NaTiO(PO4) (space group Cc, no. 9) was studied in G0W0 from r2SCAN, where its lowest direct QP gap from one-shot GW starting from r2SCAN equals 5.76 eV and its lowest direct bandgap relative to the fundamental bandgap (one-shot GW from r2SCAN) equals 0.08 eV.
GaAlAs2 (space group P-4m2) was studied in G0W0 from r2SCAN, where its lowest direct QP gap from one-shot GW starting from r2SCAN equals 2.26 eV and its lowest direct bandgap relative to the fundamental bandgap (one-shot GW from r2SCAN) equals 0.00 eV.